HSE06 gives a (010) slab of CoNiB (space group Fdd2) (slab thickness = 6.9 Å) a work function of 5.13 eV.
HSE06 predicts that a (100) slab of V2Pt3Pd (space group Cmmm) (slab thickness = 7.7 Å) has a work function of 4.96 eV.
PBEsol gives the (10-10) surface of GdLa2O3 (space group P-3m1) (9.2 Å film) a work function of 2.98 eV.
GAM gives a (100) slab of TaPtNiCu (space group I-4m2) (slab thickness = 5.7 Å) a work function of 4.52 eV.